DFT results

| Crystal | System | Method | Remark | Activation energy (E$_a$) relative to the adsorbed reactant state [eV] |
|---|---|---|---|---|
| the reaction Al(CH3)3* → Al(CH3)2* + CH3* on Al-terminated Al3Ti(110) precovered with 3.6 CH3CH(CH3)O per nm² | 1.4 nm² cell | r2SCAN+rVV10//rev-vdW-DF2 | the same calculation in rev-vdW-DF2 missed its lab check on clean surfaces' barriers; an adsorbed state may be short-lived; the saddle has no imaginary mode on a rigid slab; the layer rearranges into a higher form than its reference, and a lower one may exist | 0.51 |
| cleavage of CH$_3$NH* into CH$_3$N* and H* on Al/Cu-terminated η2-CuAl(001) (setting with b shortest and a longest) | - | optB88-vdW//rev-vdW-DF2 | the same calculation in rev-vdW-DF2 missed its lab check | 1.48 |
| the reaction Ta(CH3)3Cl2* → Ta(CH3)3Cl* + Cl* on Al-terminated Al3Ta(110) precovered with 17.2 H per nm² | 1.4 nm² cell | optB88-vdW//rev-vdW-DF2 | the same calculation in rev-vdW-DF2 missed its lab check on clean surfaces' barriers; the surface itself rearranges; the layer rearranges into a higher form than its reference, and a lower one may exist; the barrier may be too high, as the path starts above the reactants' lowest state; the search may have missed a lower arrangement of the layer; may include a further rebuilding of the surface | 0.80 |
| reaction TaH3(cyclo[CCHCHCHCH])(Cp)* → TaH3(Cp)* + cyclo[CCHCHCHCH]* on N-terminated ε-TaN(10-11) | - | optB88-vdW//rev-vdW-DF2 | the same calculation in rev-vdW-DF2 missed its lab check; an adsorbate's ring lies on the surface, and has nearly left its metal; the saddle has no imaginary mode on a rigid slab; the barrier may be too low, as DFT didn't follow the whole path | 1.18 |